Simulation summary

[r2SCAN with HSE06 band edges] epsilon-In2S3, Zr substituting for In (remark: further charges may be stable): (+/0) thermodynamic transition level above the valence band edge = 1.39 eV, (+/0) thermodynamic transition level below the conduction band edge = 0.00 eV
[r2SCAN meta-GGA] Zr-Au-In compound ZrAuIn (F-43m), (110) face, terminated by ZrAuIn over ZrAuIn, from the bulk band edges: E_vac − E_CBM = 3.98 eV
[DD-RSH-CAM] 4H-SiC, Li substituting for Si, site 2a at 0 0 0: E_ZPL (hole capture, initial charge -2) = 1.76 eV, Franck-Condon shift dFC for capture of a hole by a center of charge -2 = 0.35 eV, avg. phonon energy (h⁺ capture at q = -2) = 77 meV, lower bound on the Huang–Rhys factor S for hole capture in charge state -2 = 4.6, ΔEb (classical, nonradiative hole capture, q = -2) = 1.39 eV, PL peak position for radiative hole capture by the -2 charge state = 1.40 eV
[HSE06 hybrid DFT] BiPO4 (P21/m), O vacancy, site 4f at 0.17 0.58 0.21 (remark: further charges may be stable): (2+/0) thermodynamic transition level above the valence band edge = 2.89 eV, (2+/0) thermodynamic transition level below the conduction band edge = 2.40 eV
[r2SCAN+U] MgGaVO4 (Imma), (110) surface, ending in half a plane of Ga over MgVO4, from the bulk band edges: VBM depth below vacuum = 5.19 eV
[r2SCAN meta-GGA] NaAlH4 (I41/a), (001) surface, ending in 2 H over NaAl: vertical relaxation of surface hydrogen (negative towards the centre of the slab) = 0.04 Å
[r2SCAN+rVV10] rubidium tungsten sulfide Rb2WS4 (Pnma), (101) face, terminated by 2 S over Rb, from the bulk band edges: VBM depth below vacuum = 5.65 eV
[r2SCAN with HSE06 band edges] scheelite-type SrMoO4 (I41/a), Sr vacancy (remark: further charges may be stable): ZPL energy for electron capture by the -1 charge state = 3.77 eV, relaxation energy E_rel (electron capture, initial charge -1) = 1.37 eV, mean phonon energy ħω for electron capture at q = -1 = 63 meV, lower limit of the Huang-Rhys parameter for electron capture at q = -1 = 21.6, classical CC-diagram barrier to nonradiative electron trapping by a defect of charge -1 = 1.05 eV, PL band maximum ħω_max for radiative capture of a CBM electron in charge state -1 = 2.40 eV